| Crystal | Space group | Case | Method | Result |
|---|---|---|---|---|
| monoclinic SnGeSi$_{2}$O$_{8}$ | #6 | (1,1) superlattice | PBEsol | average bond length from Sn to its 6 closest atoms 2.026 Å; average bond length from Ge to its 6 closest atoms 1.890 Å |
| orthorhombic SnTiO$_{4}$ | #51 | (2,2) superlattice | PBEsol | average bond length from Sn to its 6 closest atoms 2.055 Å |